Computed values

tetragonal NaAuC₂ (P4/mmm) by PBEsol+D3(BJ) -> computed VBM–CBM gap 0.58 eV
NiAs-type CrS (P6₃/mmc), constrained to the NbS lattice by HSEsol -> computed VBM–CBM gap 0.00 eV
monoclinic Sr₃Al₂As₃P (C2), +2.4% uniaxial deformation along [100] by hybrid DFT (HSE06) -> computed VBM–CBM gap 1.82 eV
ScGaAlN3 (I4mm), at 10 GPa by hybrid DFT (HSE06) -> computed VBM–CBM gap 1.90 eV